DFT results

Task: estimate the OFR2 result for IrRh3 [Pmmm].
Answer: electronic DOS in a window of about ±0.2 eV centered on the Fermi energy 1.209 states/eV per atom and mean magnitude of the group velocity on the Fermi surface 4.437 10⁵ m/s

Q: What does DFT (LDA) give for chalcopyrite CuAlSe2 [I-42d]?
A: The ΔHf is -0.61 eV per atom.

Task: estimate the DFT-r2SCAN result for trigonal Rb2PdF6 [P-3m1] (at 5 GPa).
Answer: static dielectric constant ε0 4.6

Q: What does HSE06+D3 give for trigonal HfPtSSe3 [P3m1] (+1.5% biaxial strain in the (0001) plane)?
A: The calculated direct band gap is 1.584 eV, the strain energy Es is 5.354 meV atom⁻¹ and the ⟨σ∥⟩ (tension positive) is 2.485 GPa.

Q: What does DFT-PBEsol give for orthorhombic LaAlSe2 [Pmn2_1]?
A: The volume per atom is 23.4 Å^3/atom.

Q: What does EV93 give for CdIn2SiO6 [R-3]?
A: The average high-frequency dielectric constant is 4.322 and the polarization-averaged long-wavelength refractive index is 2.079.

Q: What does PET-MAD-S 1.6 (machine-learned potential) give for Zn5STe4 [I-4]?
A: The volume per atom is 26.5 Å^3/atom.

Task: estimate the LAK result for trigonal BaCoSiO6 [P312] (remark: not the ground state).
Answer: largest single-site spin moment (m_max) 1.812 Bohr magnetons